DFT results

Calculations on Sn_In–O_i in bixbyite diindium trioxide (space group Ia-3, No. 206) (charge 0, spin 1/2, on the In site with 6 O at a mean 2.19 Å, about C1 symmetry, nucleus: O with 1 Sn at 2.08 Å, 2 In at 2.09 to 2.16 Å and 1 O at 2.14 Å, 2.14 Å from the atom with the most spin) with HSE06 (remark: this charge is never the stable one) yield a l = 1 component of the spin population in the atom's PAW sphere of 0.312 electrons.

Calculations on Si on La's site next to a vacancy of O in hexagonal La2O3 (space group P-3m1) (charge +2, spin 1/2, on the O site with 6 La at a mean 2.73 Å, about Cs symmetry, nucleus: O with 4 La at 2.35 to 2.45 Å, 2.35 Å from the atom with the most spin) with HSE06 yield a l = 1 component of the spin population in the atom's PAW sphere of 0.004 electrons.

With HSE06, we obtain for Mg_Hf–Y_Hf in ordered Hf0.5Zr0.5O2 (space group Pc, No. 7) (polar orthorhombic phase, Hf and Zr in alternate (001) planes, charge 0, spin 1/2, about C1 symmetry, nucleus: O with 2 Zr at 2.09 to 2.10 Å, 1 O at 2.17 Å and 1 Hf at 2.63 Å, with the most spin) (remark: a lower, rearranged state exists) a l = 1 component of the spin population in the atom's PAW sphere of 0.517 electrons.

With HSE06, we obtain for Al_Si–N_O in zircon-type ZrSiO4 (charge +3, spin 1/2, about C1 symmetry, nucleus: O with 1 Si at 1.63 Å and 2 Zr at 2.12 to 2.34 Å, 2.86 Å from the atom with the most spin) a l = 1 component of the spin population in the atom's PAW sphere of 0.007 electrons.

With HSE06, we obtain for C_O–Vac_O in HfO2 (hafnium(IV) oxide) (space group Pca21, No. 29) (charge +3, spin 1/2, on the O site with 3 Hf at a mean 2.10 Å and the O site with 4 Hf at a mean 2.18 Å, about C1 symmetry, nucleus: O with 4 Hf at 2.12 to 2.32 Å, 2.77 Å from the atom with the most spin) (remark: the electron may be partly the host's own) a l = 1 component of the spin population in the atom's PAW sphere of 0.022 electrons.

Calculations on F on O's site next to Zn on Al's site in α-Al2O3 (space group R-3c) (charge +1, spin 1/2, about C1 symmetry, nucleus: O with 3 Al at 1.91 to 2.00 Å, with the most spin) with HSE06 yield a l = 1 component of the spin population in the atom's PAW sphere of 0.586 electrons.

Calculations on a Sc_Si center in sinoite (disilicon dinitride oxide) (charge +1, spin 1, about C1 symmetry, nucleus: N with 2 Si at 1.73 Å and 1 Sc at 2.08 Å, 3.0 Å from the atom with the most spin) with HSE06 yield a l = 1 component of the spin population in the atom's PAW sphere of 0.479 electrons.

With HSE06, we obtain for an In_Zr center in baddeleyite (zirconium(IV) oxide) (charge +1, spin 1, about C1 symmetry, nucleus: O with 3 Zr at 2.05 to 2.18 Å, 2.7 Å from the atom with the most spin) (remark: a lower, rearranged state exists) a l = 1 component of the spin population in the atom's PAW sphere of 0.063 electrons.

Calculations on Al_Ti–N_O in anatase (titanium(IV) oxide) (charge +1, spin 1/2, about Cs symmetry, nucleus: Ti with 5 O at 1.87 to 2.02 Å and 1 N at 1.95 Å, 1.95 Å from the atom with the most spin) with HSE06 yield a l = 1 component of the spin population in the atom's PAW sphere of -0.002 electrons and a d-orbital spin population in the atom's PAW sphere of 0.002 electrons.

Calculations on P_Si–Ti_Hf in HfSiO4 (hafnium(IV) silicate) (space group I41/amd, No. 141) (charge -3, spin 1, about C1 symmetry, nucleus: O with 1 Si at 1.61 Å, 1 Hf at 2.06 Å and 1 Ti at 2.24 Å, 2.24 Å from the atom with the most spin) with HSE06 yield a l = 1 component of the spin population in the atom's PAW sphere of 0.003 electrons.

Calculations on F_O–Vac_O in cubic yttrium sesquioxide (charge 0, spin 1/2, about C1 symmetry, nucleus: O with 4 Y at 2.22 to 2.32 Å, 4.41 Å from the atom with the most spin) with HSE06 yield a l = 1 component of the spin population in the atom's PAW sphere of 0.008 electrons.

Calculations on Au on Sn's site in rutile SnO2 (space group P42/mnm) (charge 0, spin 1/2, about C2h symmetry, nucleus: O with 1 Au at 2.03 Å and 2 Sn at 2.07 to 2.10 Å, 2.03 Å from the atom with the most spin, mean of 2 alike) with HSE06 yield a l = 1 component of the spin population in the atom's PAW sphere of 0.025 electrons.

Calculations on Fe on Ga's site next to Zn on Ga's site in beta-Ga2O3 (space group C2/m) (charge +1, spin 3/2, on the Ga site with 4 O at a mean 1.84 Å and the Ga site with 6 O at a mean 2.00 Å, about C1 symmetry, nucleus: O with 1 Fe at 1.81 Å and 2 Ga at 1.93 to 2.07 Å, 1.81 Å from the atom with the most spin) with HSE06 (remark: the ground state is unsure) yield a l = 1 component of the spin population in the atom's PAW sphere of 0.035 electrons.

With HSE06, we obtain for Y_Al–Zn_Al in wurtzite aluminium nitride (charge +1, spin 1, about C1 symmetry, nucleus: N with 3 Al at 1.86 to 1.90 Å and 1 Zn at 1.93 Å, 2.95 Å from the atom with the most spin) a l = 1 component of the spin population in the atom's PAW sphere of 0.140 electrons.

Calculations on Hf_Si–Cu_i in alpha-quartz silicon(IV) oxide (charge +2, spin 1/2, about C1 symmetry, nucleus: O with 2 Si at 1.62 to 1.65 Å, 2.61 Å from the atom with the most spin) with HSE06 yield a l = 1 component of the spin population in the atom's PAW sphere of 0.009 electrons.

Calculations on Hf_Si–Vac_N in β-trisilicon tetranitride (charge -2, spin 1/2, on the N site with 3 Si at a mean 1.74 Å, about Cs symmetry, nucleus: N with 3 Si at 1.72 to 1.74 Å, 3.6 Å from the atom with the most spin, mean of 2 alike) with HSE06 yield a l = 1 component of the spin population in the atom's PAW sphere of 0.013 electrons.